We ran DFT (r2SCAN) on discandium carbide (P6₃/mmc) and found that its CIE 1976 lightness is 70, its color coordinate a* is -3, its b* is 1 and its chroma C* is 3.

When MgAg₄Al (Amm2) is calculated with DFT (r2SCAN), the CIE 1976 lightness is 87, the color coordinate a* is 3, the b* is 2 and the chroma C* is 3.

When Y₈Ge₃SbTe₄ (R3̄m) is calculated with r²SCAN+rVV10, the CIE 1976 lightness is 67, the color coordinate a* is 2, the b* is 5 and the chroma C* is 5.

When La2CuGa3 (P-6m2) is calculated with DFT (r2SCAN), the CIE 1976 lightness is 74, the color coordinate a* is -1, the b* is 4 and the chroma C* is 5.

We ran DFT (r2SCAN) on Hf₄GaC₂Bi (P6̄m2) and found that its CIE 1976 lightness is 77, its color coordinate a* is 0.00, its b* is 6 and its chroma C* is 6.

We ran DFT (r2SCAN) on Pd6SnSb (P4/mmm) and found that its CIE 1976 lightness is 85, its color coordinate a* is 1, its b* is 3 and its chroma C* is 3.

When Mg2Ni6N (Fm-3m) is calculated with DFT (r2SCAN), the CIE 1976 lightness is 71, the color coordinate a* is 7, the b* is -3 and the chroma C* is 7.

We ran DFT (r2SCAN) on Ba2Zn4AlGe3 (P-4m2) and found that its CIE 1976 lightness is 75, its color coordinate a* is 1, its b* is -5 and its chroma C* is 6.

When La₂Ag₂Au₃ (Cmcm) is calculated with DFT (r2SCAN), the CIE 1976 lightness is 79, the color coordinate a* is 2, the b* is 11 and the chroma C* is 11.

When Hf₃Ni₇Si₄ (C2/m) is calculated with DFT (r2SCAN), the CIE 1976 lightness is 77, the color coordinate a* is 0.00, the b* is 5 and the chroma C* is 5.

We ran DFT (r2SCAN) on TlTe₂O₆ (Fd3̄m) and found that its CIE 1976 lightness is 21, its color coordinate a* is 34, its b* is -14 and its chroma C* is 36.

We ran DFT (r2SCAN) on CoNiAl2 (P4/mmm) and found that its CIE 1976 lightness is 70, its color coordinate a* is 3, its b* is 1 and its chroma C* is 3.

When La₂LuSe₃ (P3̄m1) is calculated with r²SCAN+rVV10, the CIE 1976 lightness is 65, the color coordinate a* is 8, the b* is 22 and the chroma C* is 23.

We ran DFT (r2SCAN) on PdCuGa (C2/m) and found that its CIE 1976 lightness is 80, its color coordinate a* is 0.00, its b* is 10 and its chroma C* is 10.

When Pd₈Al₂Ge (C2/m) is calculated with DFT (r2SCAN), the CIE 1976 lightness is 79, the color coordinate a* is 1, the b* is 5 and the chroma C* is 5.

We ran DFT (r2SCAN) on Li₈Hg₂In (R3̄m) and found that its CIE 1976 lightness is 93, its color coordinate a* is -12, its b* is 34 and its chroma C* is 36.

When Sr₂MgAl₃ (R3̄m) is calculated with DFT (r2SCAN), the CIE 1976 lightness is 81, the color coordinate a* is 4, the b* is 3 and the chroma C* is 5.

We ran DFT (r2SCAN) on Co₇Zn (Fm3̄m) and found that its CIE 1976 lightness is 83, its color coordinate a* is -1, its b* is 8 and its chroma C* is 8.

When W₃Te₄ (R3̄) is calculated with r²SCAN+rVV10, the CIE 1976 lightness is 68, the color coordinate a* is 0.00, the b* is 4 and the chroma C* is 4.

When La₂PdSn₄ (Amm2) is calculated with DFT (r2SCAN), the CIE 1976 lightness is 76, the color coordinate a* is 3, the b* is 5 and the chroma C* is 6.

We ran DFT (r2SCAN) on Ti₂Fe₂Zn (Immm) and found that its CIE 1976 lightness is 78, its color coordinate a* is 0.00, its b* is 0.00 and its chroma C* is 0.00.

We ran DFT (r2SCAN) on Mg₂IrZn (Cmcm) and found that its CIE 1976 lightness is 77, its color coordinate a* is -2, its b* is 3 and its chroma C* is 3.

When Ba4PtGa3 (Pmm2) is calculated with DFT (r2SCAN), the CIE 1976 lightness is 74, the color coordinate a* is 0.00, the b* is 4 and the chroma C* is 4.

We ran DFT (r2SCAN) on MgV₄Ru₅ (P4/mmm) and found that its CIE 1976 lightness is 84, its color coordinate a* is -1, its b* is -1 and its chroma C* is 1.

We ran DFT (r2SCAN) on Sr2Zn2In (C2/c) and found that its CIE 1976 lightness is 84, its color coordinate a* is 0.00, its b* is 8 and its chroma C* is 8.

We ran DFT (r2SCAN) on Sr₂Au₃Ga₂ (Cmcm) and found that its CIE 1976 lightness is 77, its color coordinate a* is 0.00, its b* is 1 and its chroma C* is 1.

When Pd₂CuAl (P4/mmm) is calculated with DFT (r2SCAN), the CIE 1976 lightness is 83, the color coordinate a* is 0.00, the b* is 4 and the chroma C* is 4.

We ran DFT (r2SCAN) on La3Ir2Cu3 (Cmcm) and found that its CIE 1976 lightness is 77, its color coordinate a* is 0.00, its b* is 0.00 and its chroma C* is 0.00.

We ran DFT (r2SCAN) on Pd₇InBi₂Sb₂ (C2/m) and found that its CIE 1976 lightness is 86, its color coordinate a* is 0.00, its b* is 4 and its chroma C* is 4.

When Sr₃Ag₄Ge₂ (C2/m) is calculated with DFT (r2SCAN), the CIE 1976 lightness is 83, the color coordinate a* is -2, the b* is 9 and the chroma C* is 10.

We ran DFT (r2SCAN) on La₂Rh₅InB₂ (P4/mbm) and found that its CIE 1976 lightness is 72, its color coordinate a* is 1, its b* is 0.00 and its chroma C* is 1.

We ran DFT (r2SCAN) on Ni3IrGe2 (Pmc21) and found that its CIE 1976 lightness is 77, its color coordinate a* is 0.00, its b* is 3 and its chroma C* is 3.